Ti3Te4 [P6_3/m] | r2SCAN meta-GGA | energy of formation -0.9 eV/atom
Ca2Ba2As2O(001) [I4/mmm] | r2SCAN meta-GGA | ionization energy 2.4 eV